Simulation summary

HSE06 on r²SCAN geometries gives selenium-doped In₂O₃ (Ia-3) with [Se_In] = 1.9×10²¹ cm⁻³ (6.25% of that sublattice) (uncharged dopants in a regular array, each next to 6 oxygen atoms, r2SCAN lattice as before doping, point symmetry 1 at the dopant, SOC ignored) (remark: not checked against measurements; another form is close in energy, and other methods may prefer it) a calculated first moment of the lowest in-gap impurity band above the VBM of 0.08 eV, a calculated lower edge of the lowest in-gap impurity band relative to the VBM of 0.05 eV, a calculated maximum energy of the lowest defect band in the gap above the valence band edge of 0.12 eV, a filling of the first impurity band in the gap of 100 %, a selenium share of the lowest impurity-derived band in the band gap of 0.0 % and a projection onto Se's neighbours of the lowest-lying in-gap impurity band of 31 %.